{"formula": "Cl at the coincidence interface of W(001) with TiN(001)", "case": "most stable site, one solute atom per 0.80 nm², matched at 8:9 surface cells, rotated by 45°, TiN strained by -0.2% and -0.2%", "xc": "r2SCAN", "remark": "an idealized interface, with no sites tried inside the TiN", "shortest Cl-Ti distance from the solute [Å]": 2.37, "shortest Cl-W distance from the solute [Å]": 2.40, "shortest Cl-N distance from the solute [Å]": 2.81, "Bader charge of the Cl solute [e]": -0.77, "Voronoi volume of the Cl solute [Å³]": 16.1}